Calculated properties

According to optB88-vdW, Ru (under +1.6% of biaxial strain in the (0001) plane) has a mean density of states in a window of roughly ±0.4 eV centred on EF of 0.824 states/eV per atom.